Simulation summary

alpha-quartz SiO2 in P3221, interstitial C, charge -1, C1 symmetry, local vibrational mode: the highest of 2, mainly a stretch of O-C | r²SCAN (remark: its lab check passed, but had no case like this) | vibrational frequency in the harmonic approximation: 1300 cm⁻¹ | harmonic vibrational wavenumber after ¹²C → ¹³C isotopic substitution of the defect's C: 1275 cm⁻¹ | harmonic vibrational frequency with ¹⁸O substituted for ¹⁶O at an O site 1.34 Å from the defect C atom: 1273 cm⁻¹
complexation reaction [CrCl5(H2O)]²⁻ + Cl⁻ = [CrCl6]³⁻ + H2O in water | r²SCAN-D4/SMD//B3LYP-D4 with 12 explicit outer waters (remark: the same calculation in ωB97M-V/SMD missed its lab check; the method's mean absolute error on like measurements is 1.9 log units) | log10 of the stability constant at 25 °C: -8.0
InGaZnO4 (amorphous), O atom (neighbours Ga at 1.87 Å (which has 5 O), Ga at 1.91 Å (4 O), In at 2.19 Å (5 O), In at 2.38 Å (6 O)), quenched, defect-free, sample ID 3, 1 eV broadening applied, energy calibrant: measured ZnO peak | r²SCAN with a full core hole (remark: such values missed their lab check; a learned potential made the glass) | X-ray absorption onset E_onset at the O K edge (0.25 Mb criterion): 532.55 eV | center of gravity of the O K-edge absorption from 528 to 548 eV: 538.87 eV | O K-edge XAS peak position (1st of 3 peaks): 534.4 eV | position of the 2nd of 3 oxygen K-edge absorption peaks: 539.4 eV | O K-edge XANES peak position (peak 3 of 3): 541.1 eV
gaseous Ni(CO)2(SMe2)⁻, doublet, anion of: dicarbonyl(dimethyl sulfide)nickel | ωB97X-D3(BJ) (remark: more diffuse functions might bind the anion more) | centre-to-ligand Ni–C distance: 1.757 Å | Ni–S distance: 2.178 Å | angle between two Ni–C bonds: 131 deg | angle C-Ni-S: 115 deg
otherwise clean silicon (001)-2×1 surface with one germanium atom just beneath the site, reaction Cl* + H* → HCl(g) (recombinative desorption) at neighbouring atoms of two dimers in one row (Si-Cl and Si-H), surface cell area 2.36 nm² | r²SCAN+rVV10 | zero-point energy correction to the reaction energy to the separated products: -0.08 eV
an extra H atom in amorphous Ti60Ni40, mean over cells, without zero-point energy | r²SCAN (remark: this method missed its lab check on diffusion barriers; for H in metallic glasses such barriers are mostly above the measured ones; a learned potential made the glass) | activation energy Q_p for permeation from gaseous H2 on a per-atom basis: -0.16 eV | diffusion barrier: 0.64 eV
hydroxyl-terminated wurtzite ZnO(0001) with bridging OH at a surface density of 5.6 nm⁻², C atom (in C2H5O3Zn; bonded to 2 H, O and C) of the adsorbed product of the step O-ZnEt* + O3 → O-Zn(CH2CH2-OOOH)* (earlier: ZnEt2 binds at O-H and loses Et as C2H6), areal coverage of 0.92 per square nanometer | r²SCAN ΔSCF on r²SCAN+rVV10 geometries (remark: not checked against measurements; the slab has an unscreened polarization field; the product may have lower forms) | core-level C 1s binding-energy shift (relative to C bonded to 3 H and C in gaseous ZnEt2): -0.61 eV | initial-state part of the C 1s shift (relative to C bonded to 3 H and C in gaseous ZnEt2): 0.69 eV | final-state (screening) part of the C 1s shift (relative to C bonded to 3 H and C in gaseous ZnEt2): -1.30 eV
monoclinic gallia, gallium-site chromium (Cr_Ga), most stable configuration of each charge state | r²SCAN (remark: the supercell may bias an open shell's anisotropy; not checked against measurements) | linear strain dependence of the formation energy under in-plane biaxial tension on (001), defect charge +1, Fermi level pinned at the valence band edge: 41 meV/% | dE^f/dε under [100] uniaxial tension, charge state +1, E_F = E_V: 20 meV/%
the gas-phase dissociative ionization e⁻ + SiCl2(OSiMe3) → SiCl(OSiMe3)⁺ + Cl + 2 e⁻ | B2GP-PLYP-D3(BJ)//ωB97X-D3(BJ) (remark: not checked against measurements) | 0 K thermochemical limit for the reaction: 11.40 eV
solid W(C20H30Si)H2 (C20H30Si has SMILES Cc1c(C)c(C)[c-]([Si](C)(C)[c-]2c(C)c(C)c(C)c2C)c1C), crystalline molecular solid, P-1 symmetry, primitive-cell Z = 4 | rev-vdW-DF2 | mean distance between bonded tungsten and carbon atoms: 2.295 Å | shortest intermolecular hydrogen–hydrogen contact distance: 2.04 Å | shortest intermolecular C···H distance: 2.61 Å | shortest intermolecular carbon–carbon contact distance: 3.55 Å
the aqueous cleavage of the Ge-H bond of GeH(GeH3)2-H (a cluster model of germanium) by HF2⁻, 4 further explicit waters, etchant at 1 mol/L, direct path with no adduct | B3LYP-D4/C-PCM (remark: this method missed its lab check; ωB97M-V's barriers for Ge and SiGe are far above those from measured etch rates) | ΔG at 25 °C from the lower to the upper of the two points defining the ωB97M-V barrier: 133.5 kJ/mol
CH2CCH2 on Si-terminated RhSi(011) (MnP prototype, axes b < a < c) | detailed balance with unit sticking on optB88-vdW//rev-vdW-DF2 (remark: the same calculation in rev-vdW-DF2 missed its lab check on binding energies) | log10(k_des/s⁻¹) at 200 °C: -0.1 | log10(k_des/s⁻¹) at 300 °C: 3.1 | log10(k_des/s⁻¹) at 400 °C: 5.3